First-principles data

compound & symmetry & functional & remark & energy of formation [eV/atom] & experiment \\
\hline
Na₃BrI₂ & Imm2 & PBEsol & - & -1.4 & - \\
Sb₄SeS₂ & R3̄m & r2SCAN+rVV10 & - & -0.2 & - \\
UPt₄Sn & F4̄3m & r2SCAN & - & -0.6 & - \\
Ga7Bi3As2Sb2 & R3m & WC & doubtful: it includes the strain energy of another functional's geometry & -0.1 & - \\
YSc₄InN₆ & P3m1 & rMS-RPBEl & doubtful: it includes the strain energy of another functional's geometry & -1.4 & - \\
Pt₃Rh₃Al₂ & Pmmm & optB88-vdW & doubtful: it includes the strain energy of another functional's geometry & -0.6 & - \\
Ir₅Si₃ & Cmmm & r2SCAN & - & -0.4 & - \\
K₄BeAsP & R3m & r2SCAN & - & -0.5 & - \\
Al₄BP₅ & R3m & PET-OMAD-S (machine-learned potential) & - & -0.4 & - \\
Ba₃HfZr₂As₆ & C2/m & r2SCAN+SOC & - & -1.3 & - \\
HfZrMoS6 & P-31m & TPSS & doubtful: it includes the strain energy of another functional's geometry & -1.2 & - \\
Pb₂Mg₄SSe₅ & P3m1 & PBEsol & - & -0.9 & - \\
La3Ga4 & Immm & r2SCAN+rVV10+SOC & doubtful: it includes the strain energy of another functional's geometry & -0.7 & - \\
chalcopyrite CuGaTe₂ & I4̄2d & PBEsol & - & -0.2 & formation enthalpy -168.2 kJ/mol \\
In₂Au₄SbBi & Cccm & HSE06 & doubtful: it includes the strain energy of another functional's geometry & 0.0 & - \\
Cu₂InGaS₄ & I4̄2m & LDA & doubtful: it includes the strain energy of another functional's geometry & -0.6 & - \\